Simulation summary

We ran r2SCAN+rVV10 on a freestanding HfO2 membrane with (100) faces and 6 cation layers, derived from the polar oIII polymorph (Pca2_1) (polar c axis, 1×2 surface cell (51 Å²), unpassivated, 1 Be_Hf + 1 V_O per cell, Be in the subsurface (second) cation layer) (remark: not checked against measurements) and found that its average change in bond vectors upon doping, cation layer 1 counted from the surface near the dopants is 0.69 Å, its average change in bond vectors upon doping, cation layer 2 counted from the surface near the dopants is 0.69 Å, its average change in bond vectors upon doping, cation layer 3 counted from the surface near the dopants is 0.70 Å, its average change in bond vectors upon doping, cation layer 4 counted from the surface near the dopants is 0.22 Å, its average change in bond vectors upon doping, cation layer 5 counted from the surface near the dopants is 0.07 Å and its average change in bond vectors upon doping, cation layer 6 counted from the surface near the dopants is 0.04 Å.
When a free-standing (001) film of 6 cation layers cut from monoclinic (P21/c) ZrO2 (2×1 cell, bare, doped with 2 Y for Zr and 1 O vacancy per 54 Å² cell, dopants in the middle layers) is calculated with r2SCAN+rVV10 (remark: not checked against measurements; the doped film is only metastable), the average change in bond vectors upon doping, cation layer 1 counted inward from the surface, mean over both sides is 0.16 Å, the average change in bond vectors upon doping, cation layer 2 counted inward from the surface, mean over both sides is 0.29 Å and the average change in bond vectors upon doping, cation layer 3 counted inward from the surface, mean over both sides is 0.46 Å.
We ran r2SCAN+rVV10 on a free-standing (100) film of 6 cation layers cut from polar orthorhombic (Pca21) HfO2 (polar axis c, 1×2 cell, bare, doped with 2 In for Hf and 1 O vacancy per 51 Å² cell, dopants in the middle layers) (remark: not checked against measurements; the doped film is only metastable) and found that its average change in bond vectors upon doping, cation layer 1 counted inward from the surface, mean over both sides is 0.19 Å, its average change in bond vectors upon doping, cation layer 2 counted inward from the surface, mean over both sides is 0.22 Å and its average change in bond vectors upon doping, cation layer 3 counted inward from the surface, mean over both sides is 0.20 Å.